Calculated properties

compound, symmetry, system, theory, result
Ir4YCa, F-43m, -, PBEsol with the coupling to phonons, electronic specific heat coefficient γ 32.64 mJ/(mol K²)
NbNa3O4, Pmn2_1, -, GW (G₀W₀@r2SCAN), calculated Eg 6.8 eV
SrBi2Sb, P4/mmm, "wavelength: 633, thickness: 10", GGA-PBEsol, smallest principal plasma frequency ħω_p 6.57 eV; optical reflectivity at a wavelength of 633 nm 79 %; −ε′/ε″ (633 nm) 1.32; L* 90; a* 1; CIELAB b* 3
MoTc3AlB4, Pmm2, -, r²SCAN, total magnetic moment per atom 0.0 μB/atom